Simulation summary

BaCu$_2$Mg (R$\bar{3}$m)
functional: r2SCAN meta-GGA
principal component of the electric field gradient at the barium site: -8.95 ×10²¹ V/m²
(V$_{xx}$ − V$_{yy}$)/V$_{zz}$ at the Ba site: 0.00
magnitude of e²qQ/h at the Ba site: 51.1 MHz
max. NQR freq. (Ba): 25.5 MHz
principal component of the electric field gradient at the magnesium site: 2.99 ×10²¹ V/m²
(V$_{xx}$ − V$_{yy}$)/V$_{zz}$ at the Mg site: 0.00

CrCsI$_6$V (P312)
functional: r²SCAN+U+rVV10
principal component of the electric field gradient at the cesium site: -6.14 ×10²¹ V/m²
(V$_{xx}$ − V$_{yy}$)/V$_{zz}$ at the Cs site: 0.00
magnitude of e²qQ/h at the Cs site: 0.510 MHz
max. NQR freq. (Cs): 0.109 MHz
principal component of the electric field gradient at the chromium site: 0.26 ×10²¹ V/m²
(V$_{xx}$ − V$_{yy}$)/V$_{zz}$ at the Cr site: 0.00

BRu$_6$Ta$_2$ (Fm$\bar{3}$m)
functional: r2SCAN meta-GGA
principal component of the electric field gradient at the tantalum site: 0.00 ×10²¹ V/m²
principal component of the electric field gradient at the ruthenium site: -6.53 ×10²¹ V/m²
(V$_{xx}$ − V$_{yy}$)/V$_{zz}$ at the Ru site: 0.00
magnitude of e²qQ/h at the Ru site: 72.6 MHz
max. NQR freq. (Ru): 21.8 MHz
principal component of the electric field gradient at the boron site: 0.00 ×10²¹ V/m²

S$_4$SnSr$_3$ (I4/mmm)
functional: r²SCAN+rVV10
principal component of the electric field gradient at the tin site: 1.95 ×10²¹ V/m²
(V$_{xx}$ − V$_{yy}$)/V$_{zz}$ at the Sn site: 0.00

AuCoSc$_2$ (P4/mmm)
functional: r2SCAN meta-GGA
principal component of the electric field gradient at the scandium site: 0.23 ×10²¹ V/m²
(V$_{xx}$ − V$_{yy}$)/V$_{zz}$ at the Sc site: 0.00
magnitude of e²qQ/h at the Sc site: 1.23 MHz
max. NQR freq. (Sc): 0.264 MHz
principal component of the electric field gradient at the cobalt site: 1.44 ×10²¹ V/m²
(V$_{xx}$ − V$_{yy}$)/V$_{zz}$ at the Co site: 0.00

Ni2RhZn4 (I4/mmm)
functional: r2SCAN meta-GGA
principal component of the electric field gradient at the nickel site: -1.41 ×10²¹ V/m²
(V$_{xx}$ − V$_{yy}$)/V$_{zz}$ at the Ni site: 0.48
magnitude of e²qQ/h at the Ni site: 5.54 MHz
max. NQR freq. (Ni): 2.87 MHz
principal component of the electric field gradient at the rhodium site: 2.39 ×10²¹ V/m²
(V$_{xx}$ − V$_{yy}$)/V$_{zz}$ at the Rh site: 0.00

N$_2$Pr$_4$Se$_3$ (C2/c)
functional: r2SCAN meta-GGA
principal component of the electric field gradient at the nitrogen site: 0.88 ×10²¹ V/m²
(V$_{xx}$ − V$_{yy}$)/V$_{zz}$ at the N site: 0.32
magnitude of e²qQ/h at the N site: 0.435 MHz
max. NQR freq. (N): 0.360 MHz

Ca4Ni2Zn3 (C2/m)
functional: r2SCAN meta-GGA
principal component of the electric field gradient at the nickel site: 3.09 ×10²¹ V/m²
(V$_{xx}$ − V$_{yy}$)/V$_{zz}$ at the Ni site: 0.92
magnitude of e²qQ/h at the Ni site: 12.1 MHz
max. NQR freq. (Ni): 6.86 MHz